DFT results

Compound  Symmetry  Functional  Remark  Result  observed
Bi4Ba3RbO12  R32, rhombohedral  r2SCAN, for the best-conducting or the mean polarisation  -  lowest plasmon resonance energy (max-conductivity or avg. polarization) 1.75 eV  -
Cs3LaCl6  Fm-3m  r2SCAN+rVV10  -  lowest zone-centre optical mode frequency -60 cm⁻¹; wavenumber of the highest vibrational mode at the Brillouin zone center with TO–LO splitting 282 cm⁻¹  -
2H-molybdenum sulfide selenide  P6_3mc, hexagonal  r2SCAN, averaged at 300 K  -  ⟨m_h*⟩ 0.95 mₑ  -
rhodium oxyhydroxide  R3m, rhombohedral  r2SCAN  -  calculated E_g^dir 1.88 eV  -
Sr2H2S3  P-3m1, trigonal  HSE06+D3  -  enthalpy of formation -1.43 eV per atom  -
barium carbonate  R3m, rhombohedral  optB86b-vdW  -  net magnetic moment μ 0.00 μB per atom  -
Nowotny–Juza lithium zinc phosphide  -  r2SCAN  -  conduction-band effective mass 0.21 mₑ  -
trinickel phosphide  R3, rhombohedral  r2SCAN  -  net magnetic moment μ 0.00 μB per atom  -
α-molybdenum diboride  -  PBEsol  -  enthalpy of formation -0.34 eV per atom  formation enthalpy -96.2 kJ/mol (hexagonal, 298 K)
Sn2BiTe2  I4/mmm, tetragonal  r2SCAN  -  mean atomic volume 32.7 Å³ per atom  -
NO2AgF6  R-3, rhombohedral  HSE06  -  calculated energy band gap 3.52 eV  -
lutetium oxide  Pbcn, orthorhombic  r2SCAN  -  net magnetic moment μ 0.00 μB per atom  -
alpha′-hafnium molybdate  -  PBE0  -  enthalpy of formation -2.42 eV per atom  -
Na2Pd3Ge5  Ibam  r2SCAN  -  mean atomic volume 18.5 Å³ per atom  -
Al(N3)Cl2  C2/m  r2SCAN+rVV10  without LO-TO splitting  highest Γ-point phonon frequency 2279 cm⁻¹  -
GaLuF6  R-3, rhombohedral  HSE06  -  calculated energy band gap 8.97 eV  -